## Ag3VSSe3 (space group R3m)
PBEsol results
cell volume per atom: 26.8 Å³/atom